DFT results

At the DFT (LDA) level, an isolated sheet of InAl2GaSe6 (No. 8) (1 ML) (remark: doubtful) shows an ionization energy of 5.80 eV. At the DFT-PBE level, InGaTe2(11-20) surface (No. 166) (4.2 Å thick layer) shows an ionization energy of 5.14 eV. At the PW91 level, the (10-10) surface of 4H-SiC (P63mc) (8.0 Å film, hydrogen-capped) shows an ionization energy of 5.08 eV. According to DFT-PBE, Sn2GeSeTe2(11-20) surface (No. 156) (4.3 Å thick layer) has an ionization energy of 4.75 eV. According to PBE0@PBE, the (010) surface of In3Al2GaN6 (Cm) (5.0 Å film) has an ionization energy of 6.28 eV. At the DFT-PBE level, the (010) surface plane of tantalum pentoxide (Ta2O5) (No. 59) (13.0 Å thick layer) shows an ionization energy of 5.57 eV. At the DFT-r2SCAN level, Zn5S4Se(100) surface (No. 44) (7.7 Å thick layer) shows an ionization energy of 6.25 eV. At the r2SCAN+rVV10 level, an isolated sheet of HfZrS4 (No. 12) (3 monolayers) shows an ionization energy of 6.74 eV.